DFT results

gallium antimonide-I, Zn interstitial / DD-RSH-CAM (remark: an unsure finite-size correction; a lower state may be missing; this method missed its lab check on levels) / no-phonon line energy for electron trapping by the defect in charge state +1: 0.53 eV / reorganization energy for electron capture by the q = +1 defect: 0.05 eV / photoluminescence peak energy for radiative recombination of a conduction-band electron with the defect in charge state +1: 0.48 eV / full width at half maximum of the emission band at 300 K for electron capture at charge +1: 0.12 eV
cubic zinc selenide, Co interstitial / DFT-HSE06 (remark: a lower state may be missing; this method missed its lab check on levels) / no-phonon line energy for electron trapping by the defect in charge state +2: 1.93 eV / reorganization energy for electron capture by the q = +2 defect: 0.62 eV / photoluminescence peak energy for radiative recombination of a conduction-band electron with the defect in charge state +2: 1.31 eV / full width at half maximum of the emission band at 300 K for electron capture at charge +2: 0.43 eV